Calculated properties

According to r2SCAN, F_i in a-In-Ga-O (In:Ga = 1:1) (charge state -1, fluoride ion, F–In bond lengths 2.18, 2.23 and 2.28 Å) (remark: a learned potential made the glass) has a harmonic wavenumber of the highest localised defect vibration (host immobilised) of 367 1/cm and an AIM charge q(F) of that atom of -0.79 e.
According to r2SCAN, substitutional Cl at the O site in a-InGaZnO with In:Ga:Zn = 10:1:1 (charge +1, as a chloride ion, with Cl bonded to In at 2.50 Å, In at 2.64 Å) (remark: a learned potential made the glass) has a harmonic wavenumber of the highest localised defect vibration (host immobilised) of 255 1/cm and an AIM charge q(Cl) of that atom of -0.64 e.
According to r2SCAN, interstitial Cl in amorphous In-Ga-Zn oxide (In:Ga:Zn = 5:1:3) (charge -1, as a chloride ion, with Cl bonded to Zn at 2.32 Å, In at 2.64 Å, Zn at 2.69 Å, Zn at 2.76 Å) (remark: a learned potential made the glass) has a harmonic wavenumber of the highest localised defect vibration (host immobilised) of 252 1/cm and an AIM charge q(Cl) of that atom of -0.67 e.